Simulation summary

When S at the Σ3 (112)[1-10] symmetric tilt grain boundary in bcc Mo (one solute atom per 0.73 nm²) is calculated with RPBE (remark: only its sign in r2SCAN was checked against measurements), the Rice-Wang change in the work of separation per solute atom (negative if embrittling) (solute left where the cleavage finds it) is -2.92 eV.

We ran ωB97M-V/SMD//B3LYP-D4 on the first transition state in the aqueous cleavage of the Si-O bond of Si(CH3)3-OSi(CH3)3 by OH⁻ (3 further explicit waters, etchant at 1 mol/L, associative path; at this point: Si-O forms) and found that its Si-O Wiberg bond order (bond to the leaving group) is 0.57, its intrinsic atomic orbital charge on the central Si is 1.51 e, its intrinsic atomic orbital charge on the leaving O is -0.99 e and its Si-O Wiberg bond order (forming bond) is 0.21.